Simulation summary

compound & symmetry & case & method & remark & formation energy [eV] \\
\hline
In3PSb2 & P-3m1 & neutral In interstitial, 24-atom cell, from the pure elements & MS-PBEl & doubtful: it includes the strain energy of another functional's geometry & 1.14 \\